According to r²SCAN with HSE06 band edges, Ag on Mg's site in Ag2MgSnS4 in P-42m (in the growth that favours it most) has a defect formation energy at mid-gap of 0.25 eV.